DFT results

Crystal, System, Functional, Remark, Vacuum-level difference ΔE_vac between the two sides (absolute value) [eV]
freestanding anatase (I41/amd) TiO2 (101) slab with 4 cation layers, "2×1 surface unit cell, area 39 Å², HF adsorbed on both sides, 2 on each", r2SCAN on r2SCAN+rVV10 geometries, not checked against measurements; sensitive to the arrangement of H, 0.00